Simulation summary

- O vacancy with extra NH, near the a-La$_2$O$_3$/a-SiO$_2$ interface, depth in a-La$_2$O$_3$ = 1.8 Å, relative to interface 1: TASK (remark: one site in one model; the passivant doesn't stay bonded at the defect; includes a wider rearrangement of the stack; an unsure charge correction; the same calculation in HSE06 missed its lab check) +6/+4 trap level above the valence band edge of amorphous La$_2$O$_3$ 1.12 eV, +4/0 trap level above the valence band edge of amorphous La$_2$O$_3$ 1.53 eV
- V_O near the a-La$_2$O$_3$/a-HfO$_2$ interface, 5.2 Å from interface 2 in a-HfO$_2$, coordinated by 3 Hf: HISS (remark: one site in one model; the glass itself may hold the carrier; not converged with the cell's size; the same calculation in HSE06 missed its lab check) 0/-1 trap level above the valence band edge of amorphous La$_2$O$_3$ 4.65 eV